{"compound": "Co3PtNi2", "space_group": "P3m1", "method": "PET-OMat-S (machine-learned potential)", "lowest optical phonon at the zone centre (negative if imaginary) [cm⁻¹]": 61.03}
{"compound": "CdMgK2Sb2", "space_group": "P-4m2", "method": "r2SCAN", "lowest optical phonon at the zone centre (negative if imaginary) [cm⁻¹]": 59.89, "mean lattice thermal conductivity at 300 K [W/(m K)]": 2.062, "lattice thermal conductivity across the c axis at 300 K [W/(m K)]": 2.594, "lattice thermal conductivity along the c axis at 300 K [W/(m K)]": 0.999, "mean lattice thermal conductivity at 300 K with a single isotope of each element [W/(m K)]": 2.083}
{"compound": "NaAgIn2S4", "space_group": "I-4", "method": "r2SCAN", "lowest optical phonon at the zone centre (negative if imaginary) [cm⁻¹]": 47.33}
{"compound": "Ba2AuAs", "space_group": "Fm-3m", "method": "PBEsol+D3(BJ)", "lowest optical phonon at the zone centre (negative if imaginary) [cm⁻¹]": 65.24}